We ran PBEsol on InGaSb2 (space group Cm) and found that its smallest separation between any gallium atom and another atom is 2.814 Å.
We ran PBEsol on InGaAlSb3 (space group Cm) (initial space group Cm, form 1) and found that its smallest separation between any gallium atom and another atom is 2.647 Å.